Calculated properties

With DFT (PBEsol), we obtain for a 2-atom tin cluster supported on bare β-Mo<sub>2</sub>N(001) (most favorable adsorption geometry found, cluster unreacted with the surface) (remark: the same calculation in r2SCAN+rVV10 missed its lab check) an energy gain per atom on clustering of isolated adatoms (positive if clustering is favorable) of -0.33 eV and an adatom detachment energy (one atom, final state an isolated adatom) of -0.66 eV.
With DFT (PBEsol), we obtain for 4-atom Rh cluster on the Ir(111) surface (most favorable adsorption geometry found, cluster unreacted with the surface) (remark: the same calculation in r2SCAN+rVV10 missed its lab check; a larger cell may hold a lower, longer shape) an energy gain per atom on clustering of isolated adatoms (positive if clustering is favorable) of 0.51 eV, an adatom detachment energy (one atom, final state an isolated adatom) of 0.77 eV, an energy per atom relative to the bulk metal of 0.89 eV, a binding energy per atom relative to free atoms (positive = bound) of 5.78 eV and an energy cost of dividing into two surface-bound clusters with 2 and 2 atoms of 1.07 eV.
Calculations on Au_5 cluster on the bare buckled-dimer Si(100) surface in its p(2×2) cell (most favorable adsorption geometry found, cluster unreacted with the surface) with DFT (PBEsol) (remark: the same calculation in r2SCAN+rVV10 missed its lab check; may include a change of the surface itself) yield an energy gain per atom on clustering of isolated adatoms (positive if clustering is favorable) of 0.19 eV.
With DFT (PBEsol), we obtain for Ni_2 supported on bare W<sub>2</sub>N(001) with the tetragonal β-Mo<sub>2</sub>N structure (most favorable adsorption geometry found, cluster unreacted with the surface) (remark: the same calculation in r2SCAN+rVV10 missed its lab check; rests on an intact structure that is metastable against reacting with the surface; the surface is metastable, as it has a lower form) an energy gain per atom on clustering of isolated adatoms (positive if clustering is favorable) of -0.24 eV, an adatom detachment energy (one atom, final state an isolated adatom) of -0.47 eV, an energy per atom relative to the bulk metal of 0.46 eV and a binding energy per atom relative to free atoms (positive = bound) of 5.00 eV.